Formula & Symmetry & Theory & m_h* (harmonic average over directions) [m_0] & Voigt–Reuss–Hill shear modulus [GPa] & Hill Young's modulus E_H [GPa] & Poisson's ratio (Hill) & Longitudinal acoustic velocity (polycrystalline average) [km/s] \\
\hline
LuYO4 & Cm & PBEsol & 1.972 & 67.88 & 178.9 & 0.318 & 5.869 \\